First-principles data

* ordered Cd$_{0.375}$Zn$_{0.625}$Te (R3m, rhombohedral), neutral missing Te atom (site 2 of 8), 48-atom supercell: HISS calculated max. energy gap near E$_F$ 1.872 eV, calculated energy gap between occupied and unoccupied states 1.872 eV
* Au-Cu-Sn compound Au$_2$CuSn$_3$ (Cmcm, orthorhombic), (010) face, film thickness 11.2 Å: r²SCAN+SOC DOS within ~0.2 eV of E$_F$ 0.446 states/eV per atom
* 1T-HfSe2 (P-3m1), Pb substituting for Hf, 1 in 9: r²SCAN+rVV10 unit-cell edge length a 3.788 Å, lattice parameter c 6.160 Å, avg. dopant–NN distance (6 neighbors) 2.831 Å, per-atom volume change ΔV/V$_0$ 0.255 %
* V-Cr-Mn compound VCr$_2$Mn (F-43m, cubic), neutral missing Mn atom, 32-atom supercell, referenced to the pure elements: MS-B86bl (remark: doubtful: it includes the strain energy of another functional's geometry) formation energy E$_f$ 3.72 eV